| compound | space group | system | method | remark | result |
|---|---|---|---|---|---|
| CdHgZn2Te4 | R3m | +0.75% (0001) biaxial strain | PET-OMAD-S (machine-learned potential) | - | E(ε) − E(0) 0.867 meV/atom; mean biaxial stress (tension positive) 0.571 GPa |
| Al3P2As | P3m1 | uniaxial [0001] strain of +1.5%, laterally clamped | DFT (LDA) | - | E(ε) − E(0) 2.372 meV/atom; applied uniaxial stress (σ > 0 for tension) 2.422 GPa |
| BaSrHf2O6 | P4/mmm | uniaxial [110] strain of +2%, laterally clamped | DFT-PBE | - | E(ε) − E(0) 4.794 meV/atom; applied uniaxial stress (σ > 0 for tension) 5.426 GPa |
| MgCdPb2O4 | I4mm | (001) plane strained biaxially by +1.6%, remaining dimensions unchanged | rVV10 | - | E(ε) − E(0) 4.402 meV/atom; mean biaxial stress (tension positive) 2.331 GPa |
| beta-Cu2HgI4 | - | uniaxial strain ∥ [110]: -2.4% | PET-MAD-S 1.6+D3(BJ) (machine-learned potential) | - | E(ε) − E(0) 2.012 meV/atom; applied uniaxial stress (σ > 0 for tension) -0.845 GPa |
| Na3PaF8 | I4/mmm | +2.4% uniaxial strain along [001], other dimensions held | DFT-r2SCAN | - | E(ε) − E(0) 2.318 meV/atom; applied uniaxial stress (σ > 0 for tension) 2.276 GPa |
| ordered Hf0.25Ti0.75Si | Pm | -0.75% (001) biaxial strain | PET-OMAD-S (machine-learned potential) | - | E(ε) − E(0) 1.433 meV/atom; mean biaxial stress (tension positive) -2.037 GPa |
| SnSiO4 | Pmn21 | +1.5% biaxial strain in the (100) plane | DFT (LDA) | - | E(ε) − E(0) 5.509 meV/atom; mean biaxial stress (tension positive) 5.799 GPa |
| ordered Ga0.25In0.75N | P3m1 | sheared by +5.4% between the [11-20] and [0001] axes | PBE+SOC | - | E(ε) − E(0) 6.423 meV/atom; shear stress component 2.488 GPa |
| Sr2TiSnO6 | Fm-3m | +1% (001) biaxial strain | rigid-ion Morse (force field) | - | E(ε) − E(0) 2.174 meV/atom; mean biaxial stress (tension positive) 2.685 GPa |
| YF3 | Pnma | (001) plane strained biaxially by +4.5%, remaining dimensions unchanged | DFT-PBE | - | E(ε) − E(0) 33.94 meV/atom; mean biaxial stress (tension positive) 8.431 GPa |
| In3NAs2 | Imm2 | +2% (001) biaxial strain | WC | - | E(ε) − E(0) 4.531 meV/atom; mean biaxial stress (tension positive) 1.506 GPa |
| CoV2Se4 | C2/m | uniaxial [100] strain of +2%, laterally clamped | PET-OMAD-S (machine-learned potential) | - | E(ε) − E(0) 3.578 meV/atom; applied uniaxial stress (σ > 0 for tension) 3.464 GPa |
| In2Te3 | Imm2 | uniaxial strain ∥ [001]: +3% | DFT-PBE | - | E(ε) − E(0) 1.764 meV/atom; applied uniaxial stress (σ > 0 for tension) 0.495 GPa |
| Cs2HfCl6 | Fm-3m | +3% (110) biaxial strain | PET-OMat-S+D3(BJ) (machine-learned potential) | - | E(ε) − E(0) 3.543 meV/atom; mean biaxial stress (tension positive) 0.587 GPa |
| CsSnClI2 | Pmmm | +0.5% (001) biaxial strain | DFT-PBEsol | - | E(ε) − E(0) 0.168 meV/atom; mean biaxial stress (tension positive) 0.193 GPa |
| wurtzite CuI | P63mc | +3% uniaxial strain along [0001] | AM05 | - | E(ε) − E(0) 4.511 meV/atom |
| MgHfTiO5 | Amm2 | uniaxial strain ∥ [001]: -2.4% | SevenNet-0 (machine-learned potential) | - | E(ε) − E(0) 4.145 meV/atom; applied uniaxial stress (σ > 0 for tension) -4.327 GPa |
| WS2 | P63/mmc | (0001) plane strained biaxially by +1%, remaining dimensions unchanged | PBE+D3(BJ) | - | E(ε) − E(0) 3.086 meV/atom; mean biaxial stress (tension positive) 2.945 GPa |
| PrAlSn | I41md | +3% (001) biaxial strain | SevenNet-0 (machine-learned potential) | - | E(ε) − E(0) 8.485 meV/atom; mean biaxial stress (tension positive) 1.735 GPa |
| LaYAl2O6 | P4/mmm | -1.5% (001) biaxial strain | PW91 | - | E(ε) − E(0) 6.443 meV/atom; mean biaxial stress (tension positive) -6.316 GPa |
| InGaP2 | Cm | +1% biaxial strain in the (001) plane | PET-OMat-S (machine-learned potential) | - | E(ε) − E(0) 1.773 meV/atom; mean biaxial stress (tension positive) 1.187 GPa |
| WMoS4 | P-6m2 | +2% uniaxial strain along [1-100] | GFN1-xTB (tight binding) | doubtful: it relaxed to a cell whose proportions differ from the given one's by over 8% | E(ε) − E(0) 3.447 meV/atom; applied uniaxial stress (σ > 0 for tension) 3.139 GPa |
| HfZrTiGeO8 | I-4 | uniaxial strain ∥ [001]: -0.75% | PET-MAD-S 1.6 (machine-learned potential) | - | E(ε) − E(0) 0.482 meV/atom; applied uniaxial stress (σ > 0 for tension) -2.072 GPa |
| ordered Zr0.5Ti0.5I4 | C2 | -1.5% (100) biaxial strain | DFT (LDA) | - | E(ε) − E(0) 2.398 meV/atom; mean biaxial stress (tension positive) -0.675 GPa |
| K3NaCr2O8 | P-3m1 | +1% biaxial strain in the (10-10) plane | DFT-PBEsol | - | E(ε) − E(0) 0.421 meV/atom; mean biaxial stress (tension positive) 0.626 GPa |
| TaNbC | P3m1 | +3% biaxial strain in the (11-20) plane | DFT-r2SCAN | doubtful: it includes the strain energy of another functional's geometry | E(ε) − E(0) 21.61 meV/atom |
| ordered CsCl0.5Br0.5 | C2/m | +0.8% (001) biaxial strain | PET-OMat-S (machine-learned potential) | - | E(ε) − E(0) 0.380 meV/atom; mean biaxial stress (tension positive) 0.160 GPa |
| δ′-NbN | P63/mmc | -0.8% uniaxial strain along [1-100] | MACE-MPA-0 (machine-learned potential) | - | E(ε) − E(0) 0.936 meV/atom; applied uniaxial stress (σ > 0 for tension) -3.469 GPa |
| MnCoNi | P3m1 | (0001) plane strained biaxially by +3%, remaining dimensions unchanged | MACE-MPA-0 (machine-learned potential) | - | E(ε) − E(0) 17.88 meV/atom; mean biaxial stress (tension positive) 7.580 GPa |
| ScPb2SbO6 | Imm2 | -0.8% (100) biaxial strain | PET-MAD-S 1.6 (machine-learned potential) | - | E(ε) − E(0) 1.292 meV/atom; mean biaxial stress (tension positive) -1.942 GPa |
| HfTa2Si6 | C222 | +1.6% (010) biaxial strain | PET-OMat-S (machine-learned potential) | - | E(ε) − E(0) 9.158 meV/atom; mean biaxial stress (tension positive) 5.884 GPa |